Within r2SCAN, NbAsO4 [P21] is found to have an E_form of -2.17 eV/atom.

Within r2SCAN, LaScSi [I4/mmm] is found to have an E_form of -0.70 eV/atom.

Within r2SCAN, Ti3RhIrIn3 [P-6] is found to have an E_form of -0.59 eV/atom.

Within r2SCAN, Zr2VRh5 [Pbam] is found to have an E_form of -0.74 eV/atom.

CeTeO5 [C2/c] was studied in r2SCAN, where its E_form equals -2.15 eV/atom.

Within r²SCAN+rVV10, ordered Rb0.5Na0.5LaBr4 [P2/m] is found to have an E_form of -2.07 eV/atom.

Within r²SCAN+U, HgPuRuO6 [C2/c] is found to have an E_form of -1.66 eV/atom.

LiMg2Tl [Fm-3m] was studied in r2SCAN, where its E_form equals -0.15 eV/atom.

Within r²SCAN+rVV10, Ba2InSe4 [P-1] is found to have an E_form of -1.67 eV/atom.

Ti4Cr2In5 [P2/m] was studied in r2SCAN, where its E_form equals -0.10 eV/atom.

Within r2SCAN, CuZrF6 [I4/mmm] is found to have an E_form of -3.17 eV/atom.

Within r2SCAN, La2PdAl6Si4 [R-3m] is found to have an E_form of -0.53 eV/atom.